Q: What does PBEsol give for V5Ru (space group Cmmm, no. 65)?
A: The DOS near EF (about ±0.4 eV) is 1.034 states/eV per atom.

Task: estimate the PBEsol result for ordered Sr0.25Ca0.75Ag2 (space group C2, no. 5).
Answer: DOS near EF (about ±0.4 eV) 0.392 states/eV per atom and ΔH_mix relative to CaAg2 (Imma) and SrAg2 (Imma) 4.133 meV per atom

Task: estimate the LDA result for Pt incorporated on the Cu sublattice (Pt_Cu) in Pd5CuIn2 (space group Pbam, no. 55) (sublattice concentration 1/4).
Answer: DOS near EF (about ±0.4 eV) 0.564 states/eV per atom

Q: What does SCAN+rVV10 give for a neutral vanadium-site vacancy (v_V) (6-fold site) in V3Ni4Si4 (space group Immm, no. 71) (cell size N_atoms = 33)?
A: The DOS near EF (about ±0.4 eV) is 0.601 states/eV per atom, the spin polarization around the Fermi energy is 24.62 % and the maximum local spin moment is 1.503 μ_B.

Q: What does PBEsol give for Na incorporated on the Ti sublattice (Na_Ti) in B2 TiRu (space group Pm-3m, no. 221) (Na doping level: 12.5%)?
A: The DOS near EF (about ±0.4 eV) is 0.493 states/eV per atom.

Q: What does r²SCAN+rVV10 give for a neutral Co vacancy in VCo2Pt (space group P4/mmm) (32-atom cell) (remark: doubtful)?
A: The DOS near EF (about ±0.4 eV) is 0.720 states/eV per atom, the spin polarization around the Fermi energy is -74.25 %, the total spin moment ms of the cell is 6.098 μ_B and the maximum local spin moment is 1.672 μ_B.

Task: estimate the r²SCAN+rVV10 result for a neutral Fe antisite on the Rh site (Fe_Rh) in BaFeRhP2 (space group I-4m2, no. 119) (cell size N_atoms = 25).
Answer: DOS near EF (about ±0.4 eV) 0.407 states/eV per atom

Task: estimate the PBEsol result for HfZr2TaSe8 (space group C2/m, no. 12).
Answer: DOS near EF (about ±0.4 eV) 0.323 states/eV per atom